Calculated properties

Formula, Symmetry, System, Method, Remark, Result
"decomposition of RuO4* to RuO3* + O* on Ru/Si-terminated RuSi(110) in the CsCl structure type, preloaded with 4.1 I/nm²", -, supercell area of 0.97 nm², harmonic transition-state theory on r2SCAN+rVV10//rev-vdW-DF2, "the same calculation in rev-vdW-DF2 missed its lab check on clean surfaces' barriers; the surface itself rearranges; the layer rearranges into a higher form than its reference, and a lower one may exist; an earlier saddle may be higher; may be too fast, as any rise to the separated fragments isn't counted", "log10 of the forward rate constant in s⁻¹ (200 °C) 10.1; log10 of the forward rate constant in s⁻¹ (300 °C) 10.6; log10 of the forward rate constant in s⁻¹ (400 °C) 10.9; log10 of the reaction probability per collision from the gas (300 °C, if the layer doesn't block it) 0.0"
"hydroxylated m-HfO2(-111) termination (per nm²: 2.3 terminal OH, 2.3 μ-OH, 2.3 H2O)", -, "N atom (in C6H19HfN3; bonded to H, 2 C and Hf; donating an H bond to O) of reacted Hf(NMe2)4 (split into C6H19HfN3 (with H from the slab, on Hf and O) and C2H7N (with H from the slab, with no bond to the surface)), surface coverage 0.76 nm⁻²", r2SCAN+rVV10, other products may be lower, bond length N-H 1.03 Å; bond length N-C 1.47 Å; bond length N-Hf 2.45 Å; hydrogen-bond length from H to its acceptor (donated to O) 1.91 Å; height above the adsorbate-free surface's top heavy atom 1.7 Å
amorphous-phase In2O3, -, "O atom (bonded to 4 In; 3.99 Å from the defect) (the lower in coupling of 2 such) at interstitial H (charge -1; as a hydroxyl; nearest metals In at 2.4 Å, In at 2.5 Å, In at 2.7 Å, In at 2.9 Å and In at 2.9 Å)", HSE06 on r2SCAN geometries, "such values missed their lab check; a learned potential made the glass; it may ionize in a larger cell; metals trap two of the electrons, and in HSE06 such forms are almost never as stable as charge +1; includes a lasting rearrangement of the glass", quadrupole coupling C_Q of ¹⁷O 2.30 MHz
amorphous InGaZnO_x (In/Ga/Zn molar ratio 5/1/6), -, "Ga atom (bonded to 4 O at 1.85 to 1.90 Å), no defects, quench #5", LAK on r2SCAN geometries, "such values missed their lab check; a learned potential made the glass; the sign means little, as η is near 1", quadrupole coupling C_Q of ⁷¹Ga 25.2 MHz
alpha-alumina, R-3c, "Mo_i, spin state with total moment 1 μB for defect charge +5 and 2 μB for defect charge +4", hybrid DFT (HSE06), the same atoms are lower as another defect; an unsure charge correction; such energies were too low in their lab check, vertical emission energy if radiative (electron capture at charge +5) 6.50 eV; vertical photoionization energy (hole release from charge +5) 1.61 eV
ZrSi2 (zirconium disilicide), Cmcm, "Li in solid solution, element-rich limits at μi = μi(pure element) or where a vacancy formation energy reaches zero, other compounds neglected", PBEsol on r2SCAN geometries, not checked against measurements, "equilibrium activation energy of diffusion as an interstitial, from its most stable site (Zr-rich) 3.56 eV; equilibrium activation energy of diffusion as an interstitial, from its most stable site (Si-rich) 2.71 eV"
Si2H6/Si-terminated NbSi2(10-12) with an Cl precoverage of 9.1 nm⁻², -, supercell area of 1.53 nm², r2SCAN+rVV10//rev-vdW-DF2, "the layer has a lower arrangement that the search missed; the search may have missed a lower arrangement of the layer; may include a further rebuilding of the surface; a rough estimate, and no saddle", "energy to press the molecule through the layer, relative to the gas 1.89 eV"
the aqueous cleavage of the Zr-N bond of ZrF3-NH2 (a cluster model of the oxidised surface of a nitride of Zr) by OH⁻, -, "3 further explicit waters, etchant at 1 mol/L, hydrolysis", r2SCAN-D4/SMD//B3LYP-D4, this method missed its lab check; includes the metal's uptake of water; the metal may hold too few waters, "Gibbs energy of the reactant complex relative to the separated reactants (25 °C) -183.4 kJ/mol; Gibbs energy of the transition state relative to the separated reactants (Zr-N breaks, 25 °C) -140.4 kJ/mol; Gibbs energy of the product complex relative to the separated reactants (25 °C) -178.0 kJ/mol"
GaN (gallium nitride), -, "Sn_Ga–v_Ga, charge 0, spin 1, about Cs symmetry, nucleus: Sn with 4 N at 1.98 to 2.11 Å, part of the defect, 4.62 Å from the atom with the most spin", PBEsol on HSE06 geometries, the isotropic part lacks core polarization, isotropic ¹¹⁹Sn hyperfine coupling a 21.8 MHz; axial ¹¹⁹Sn hyperfine coupling b (A∥ = a + 2b) -1.72 MHz
interstitial In near the interface of amorphous Al2O3 on amorphous InGa3Zn2O8, -, "5.7 Å into the amorphous InGa3Zn2O8 from interface 2, bonded to 6 O at charge +3, bonded to 1 In + 3 O at charge +1", HISS, one site in one model; the glass itself may hold the carrier; not converged with the cell's size; the same calculation in HSE06 missed its lab check, transition level above valence band of amorphous InGa3Zn2O8 (+3/+1) 3.68 eV
GaAs (gallium arsenide), -, "Rh_Ga, spin state with total moment 2 μB for defect charge 0 and 3 μB for defect charge -1", DFT (r2SCAN), the spin is unsure, mass-weighted displacement ΔQ between the charge states (0/-1) 2.19 amu^½ Å; largest displacement of an atom between the charge states (0/-1) 0.09 Å
single Cl-for-O substitution in a low-density model of amorphous InGaZnO4 at 4.75 g/cm³, -, -, hybrid DFT (HSE06), a learned potential made the glass; not checked against measurements; the sites that gave a value needn't be typical, "standard deviation over sites of the Fermi level, counted upwards from the conduction band minimum, at which the ion takes two electrons and parts into a neutral O vacancy and a distant ion (charge +1) 0.22 eV"